DFT results

We ran RPBE on the Σ11 (113)[1-10] symmetric tilt grain boundary in fluorite NiSi2 (stretched perpendicular to the GB plane at 0 K, in-plane lattice parameters fixed, bicrystal of 42 sites, 3.8 Å minimum width, GBs 12 Å apart, energy cutoff of 450 eV, strain measured from the undoped bicrystal length, tension taken as positive) (remark: a rearranged structure's, as it has already given way in part) and found that its normal stress σ at a strain of 13.5% is 16.1 GPa and its normal stress σ at a strain of 14.25% is 16.2 GPa.
When W substituting for Cu at the Σ5 (210)[001] symmetric tilt grain boundary in fcc Cu (one W atom per 0.14 nm² of boundary, pulled along its normal at 0 K with the lateral lattice held, 30-site bicrystal 3.6 Å across at its narrowest with boundaries 12 Å apart, strain counted from the clean bicrystal's length, tension positive) is calculated with PBEsol (remark: not fully relaxed), the normal stress σ at a strain of 30% is 15.3 GPa.